DFT results

Q: What does r2SCAN give for Ru on C's site in C [Fd-3m] (neutral)?
A: The Ru displacement from the ideal lattice site is 0.00 Å.